Simulation summary

We ran r²SCAN on Al7As5Sb2 (space group R3m) (at 3 GPa) and found that its frequency of the lowest Γ-point optical mode (negative values denote imaginary frequencies) is 36.34 cm-1.
When Ba<sub>2</sub>BiTaO<sub>6</sub> (space group R-3, rhombohedral) (-2% (10-10) biaxial strain) is calculated with GGA-PBEsol, the frequency of the lowest Γ-point optical mode (negative values denote imaginary frequencies) is 77.30 cm-1, the one-third of the trace of the high-frequency dielectric tensor is 5.732 and the mean long-wavelength refractive index is 2.394.
We ran GGA-PBEsol on BaGeAs<sub>2</sub>O<sub>8</sub> (space group C2/m, monoclinic) and found that its frequency of the lowest Γ-point optical mode (negative values denote imaginary frequencies) is 53.18 cm-1, its one-third of the trace of the high-frequency dielectric tensor is 3.397 and its mean long-wavelength refractive index is 1.843.
We ran PET-OMat-S+D3(BJ) (machine-learned potential) on lithium niobite (LiNbO<sub>2</sub>) ((10-10) biaxial strain, ε<sub>∥</sub> = +2%, ε<sub>⊥</sub> = 0) and found that its frequency of the lowest Γ-point optical mode (negative values denote imaginary frequencies) is 54.66 cm-1.
We ran BEEF-vdW on CaAl2Te4 (space group I422) and found that its frequency of the lowest Γ-point optical mode (negative values denote imaginary frequencies) is 43.19 cm-1.
When GaAl2N3 (space group I-4m2) is calculated with r²SCAN, the frequency of the lowest Γ-point optical mode (negative values denote imaginary frequencies) is 227.6 cm-1, the isotropic average of the lattice thermal conductivity tensor at 300 K is 132.5 W m-1 K-1, the phonon thermal conductivity perpendicular to the c-axis at 300 K is 156.5 W m-1 K-1 and the lattice thermal conductivity (κ<sub>xx</sub> + κ<sub>yy</sub> + κ<sub>zz</sub>)/3 at 300 K with one isotope per element is 139.1 W m-1 K-1.
We ran GGA-PBEsol on MgCuSe<sub>2</sub> (space group Cm, monoclinic) and found that its frequency of the lowest Γ-point optical mode (negative values denote imaginary frequencies) is 44.57 cm-1.
We ran r²SCAN on NbZrGe<sub>2</sub>As<sub>2</sub> (space group P4mm, tetragonal) (lattice parameters set to HfZrGe<sub>2</sub>As<sub>2</sub> values) and found that its frequency of the lowest Γ-point optical mode (negative values denote imaginary frequencies) is 89.08 cm-1.
When CsSnO<sub>6</sub>I (space group P312, trigonal) is calculated with r²SCAN, the frequency of the lowest Γ-point optical mode (negative values denote imaginary frequencies) is 53.91 cm-1.
We ran GGA-PBEsol on Sc<sub>3</sub>SiC (space group Pm-3m, cubic) and found that its frequency of the lowest Γ-point optical mode (negative values denote imaginary frequencies) is 185.0 cm-1.
When Cu2ZnSnS4 (space group I-4) (+3% uniaxial strain along [001]) is calculated with WC, the frequency of the lowest Γ-point optical mode (negative values denote imaginary frequencies) is 73.73 cm-1.
When LiInSe2 (space group I-42d) (on the lattice of LiGaSe2) is calculated with r2SCAN+D4, the frequency of the lowest Γ-point optical mode (negative values denote imaginary frequencies) is 54.77 cm-1, the one-third of the trace of the high-frequency dielectric tensor is 5.545, the mean long-wavelength refractive index is 2.355 and the birefringence n<sub>∥</sub> − n<sub>⊥</sub> relative to the optic axis is 0.009. In the lab, LiInSe2 (Pna21) shows a refractive index of 2.339 (single crystal, at 1000 nm, middle principal value, as-grown crystal, n_Y).
When ordered Hf<sub>0.5</sub>Zr<sub>1.5</sub>Hg (space group P4mm, tetragonal) is calculated with GGA-PBEsol, the frequency of the lowest Γ-point optical mode (negative values denote imaginary frequencies) is 59.08 cm-1.
When P3S3O2 (space group I4/mmm) is calculated with rVV10 (remark: doubtful: differences from other cells or methods may come from unequal k-meshes, smearings or other settings), the frequency of the lowest Γ-point optical mode (negative values denote imaginary frequencies) is -404.3 cm-1.
When wurtzite SiGe (space group P63mc) (at 2 GPa) is calculated with HSE, the frequency of the lowest Γ-point optical mode (negative values denote imaginary frequencies) is 74.17 cm-1.
When La<sub>2</sub>SeF<sub>2</sub>Cl<sub>2</sub> (space group R-3m, rhombohedral) (ε_[1-100] = -1.2%, uniaxial) is calculated with r2SCAN+D3(BJ), the frequency of the lowest Γ-point optical mode (negative values denote imaginary frequencies) is 55.18 cm-1.